Calculations on Hg2Zn4SeSTe4 in C2 with PET-OMat-S (machine-learned potential) yield a GH of 19.28 GPa, an aggregate Young's modulus Y (VRH) of 50.34 GPa, a Poisson's ratio (Hill) of 0.305, a polycrystalline longitudinal sound velocity of 3.361 km s⁻¹, an aggregate shear-wave velocity VS of 1.780 km s⁻¹ and a ΘD (elastic) of 192.3 K.
With GFN1-xTB (tight binding), we obtain for ordered InP0.25As0.75 in I-42m an elastic stiffness c44 of 20.05 GPa.
Calculations on ordered Mg0.5Zn0.5O in P4/mmm (+2% strain applied along the [100] axis) with TPSS yield a conduction-band effective mass of 0.26 mₑ.
With PBEsol, we obtain for CuCoLi2O4 in I-4m2 a volume per atom of 8.2 Å³ per atom.